Computed values

With rVV10, we obtain for Ge$_2$H$_6$Zn [P2$_1$/c] a mean atomic volume of 13.7 Å³ per atom.
With GGA-PBEsol, we obtain for Pt$_3$Rh$_5$ [I$\bar{4}$m2] a mean atomic volume of 14.0 Å³ per atom.